When PbTlTa$_2$Hf$_4$B$_8$ (#25) is calculated with DFT-r2SCAN, the density is 12.21 g/cm³, the energy above competing phases is 99 meV/atom, the cohesive energy is 6.74 eV/atom and the states at Fermi level is 0.29 per eV per atom.

When PtNiRa$_2$O$_6$ (#164) is calculated with r²SCAN+U, the density is 8.84 g/cm³.

We ran r²SCAN+rVV10 on Hf$_4$Sb$_2$Te$_3$S$_8$ (#143) and found that its density is 5.38 g/cm³, its energy above competing phases is 59 meV/atom and its cohesive energy is 5.05 eV/atom.

As measured, LaCl3 (P63/m) has a cohesive energy of 4.84 eV per atom (heats of formation). As measured, LaCl3 (hexagonal, P63/m) has a density of 3.842 g/cm³ (293 K). When lanthanum trichloride (#63) is calculated with DFT-r2SCAN, the density is 3.83 g/cm³, the energy above competing phases is 34 meV/atom and the cohesive energy is 4.72 eV/atom.